Computed values

CaPbMoO₅ (calcium lead molybdenum oxide) in Imm2
functional: vdW-DF-C09
Pb₂MoO₅–Ca₂MoO₅ mixing energy (I4mm endmembers as reference): 2.332 meV atom⁻¹